Computed values

LAK gives a 2D form of Pt3SSe5 (remark: doubtful) a harmonic mean of the directional hole effective masses of 0.849 m0.
DFT (PBEsol) predicts that tetragonal LiNaAsPN4 in I-4 (-0.75% uniaxial strain along [001]) (remark: doubtful) has a harmonic mean of the directional hole effective masses of 1.341 m0.
DFT (PBE) predicts that cubic manganese (Mn) in Im-3m (remark: not the ground state) has a D_calc of 8.361 g/cm^3, a mean NN distance of 2.420 Å, an a of 2.794 Å and an average of the 8 shortest interatomic distances from the Mn site of 2.420 Å. In the lab, Mn (bcc) shows a density of 7.44 g/cm³ (293 K).
HSE06 hybrid DFT gives trigonal GeSi3 in P3m1 (+2% biaxial strain in the (10-10) plane, other dimensions held) a calculated direct band gap of 1.150 eV.